First-principles data

Task: estimate the mTASK result for ScZnAlO<sub>4</sub> (R3m, no. 160) (+2.4% uniaxial strain along [0001], other dimensions held).
Answer: computed bandgap energy 4.9 eV